Calculated properties

crystal & symmetry & functional & result \\
\hline
monoclinic C$_{12}$H$_{8}$N$_{6}$ & P2$_{1}$/c, No. 14 & r²SCAN+rVV10 & energy above hull 327 meV/atom; cohesive energy 5.22 eV/atom; density 1.62 g/cm³ \\
Y2Ga6Al & P-3m1 & r2SCAN & formation energy -0.51 eV per atom \\
hexagonal LaPd$_{6}$Si$_{4}$ & P-6m2, No. 187 & r2SCAN & formation energy -0.79 eV per atom \\
tetragonal B$_{8}$La$_{5}$Si$_{2}$ & P4/mbm, No. 127 & r2SCAN & wavelength (dip in reflectance) 410 nm; reflectance (dip in reflectance) 34 % \\
tetragonal Ni$_{9}$Sn$_{2}$Te & P4/mmm, No. 123 & r2SCAN & formation energy -0.06 eV per atom \\
orthorhombic Al$_{4}$Rh$_{2}$Sc$_{5}$ & Pbam, No. 55 & r2SCAN & interband ε2 (0.5 eV) 99; interband ε2 (0.75 eV) 57; interband ε2 (1 eV) 34; interband ε2 (1.25 eV) 24; interband ε2 (1.5 eV) 22; interband ε2 (2 eV) 18 \\
triclinic C$_{6}$H$_{22}$N$_{4}$OS$_{3}$Sn & P-1, No. 2 & r²SCAN+rVV10 & bulk modulus 19 GPa \\
C18H2BrClF10 & P-1 & r²SCAN+rVV10 & electrons per atom (filled shells, C 2p) 2.5; band centre from the valence band top (filled shells, C 2p) -5.49 eV; electrons per atom (filled shells, H 1s) 0.7; band centre from the valence band top (filled shells, H 1s) -5.85 eV; electrons per atom (filled shells, Br 4p) 5.0; band centre from the valence band top (filled shells, Br 4p) -2.05 eV \\